DFT results

SrZnO2 (R-3m) by SevenNet-0 (machine-learned potential) -> formation enthalpy -2.03 eV per atom
CdZnSeTe (R3m) by DFT (LDA) -> formation enthalpy -0.48 eV per atom
Ag2HgSnS2TeSe (P1) by r2SCAN+D3(BJ) -> formation enthalpy -0.27 eV per atom
HfZrNiSi3 (Amm2) by MACE-MPA-0 (machine-learned potential) -> formation enthalpy -0.53 eV per atom
ZrIrCuIn (F-43m) by optB88-vdW -> formation enthalpy -0.41 eV per atom
CaRh2O6 (P-31m) by DFT (r2SCAN) (remark: doubtful) -> formation enthalpy -1.32 eV per atom
CoGeN2 (P6_3/mmc) by PET-OMat-S (machine-learned potential) -> formation enthalpy 0.39 eV per atom
Zn2SiO4 (I-42m) by DFT (LDA) -> formation enthalpy -2.28 eV per atom; vs expt.: Zn2SiO4 (willemite, R-3): formation enthalpy = -1644 kJ/mol (298 K)